DFT results

Calculations on the Mg2Y3Au3Zn (010) surface in Amm2 (13.0 Å film) with HSE yield a DOS near E_F (about ±0.2 eV) of 0.666 states/eV per atom.
Calculations on the LaRhGa (11-20) surface in P63/mmc (6.5 Å film) with HSE yield a calculated energy band gap of 0.00 eV.
With HSE, we obtain for a Cd_La× center in La3CdAlS7 in P63 (24-atom cell) (remark: doubtful: the run may have ended in a false, metastable or unconverged electronic or spin state) a calculated maximum gap around the Fermi energy of 2.855 eV.
With WC, we obtain for ordered CaSnSe1.5S0.5 in I4/mmm an atomic volume of 25.3 A^3/atom.
With HSE, we obtain for the HgZn2S3 (11-20) surface in R3m (5.8 Å film) a ⟨d_NN⟩ of 2.318 angstrom, a distance between the top and bottom atomic planes of the slab of 4.524 angstrom and a shortest interatomic contact of 2.247 angstrom.
With optPBE-vdW, we obtain for a sheet of PuBr3 in Cmcm (1 layer) (remark: doubtful) a DOS near E_F (about ±0.2 eV) of 1.662 states/eV per atom and a spin polarization around the Fermi energy of 100 %.
With GGA-PBEsol, we obtain for Zr2Co3Si4 in Cmce an atomic volume of 13.1 A^3/atom.
With GGA-PBEsol, we obtain for the Ba5AuAg4 (110) surface in P4/mmm (11.3 Å film) an E_surf of 0.48 J m-2.
With GGA-PBEsol, we obtain for the Zr3RhCo2Ga3 (10-10) surface in P-62m (6.0 Å film) a DOS near E_F (about ±0.2 eV) of 1.158 states/eV per atom.
Calculations on an isolated sheet of PtTeSe4 in C2/m (2 layers) with DFT-LDA yield an ionization potential of 5.38 eV.
With HISS+SOC, we obtain for the Nb2RhAu2 (110) surface in Immm (9.3 Å film) (remark: doubtful: it includes the strain energy of another functional's geometry) an E_surf of 1.90 J m-2.
Calculations on Ti2FeRuAl4 in P-4m2 with HSE yield a ρ of 5.490 g/cm3, a ⟨d_NN⟩ of 2.590 angstrom, an average distance between Ru and its 8 nearest neighbours of 2.629 angstrom and an average distance between Fe and its 8 nearest neighbours of 2.585 angstrom.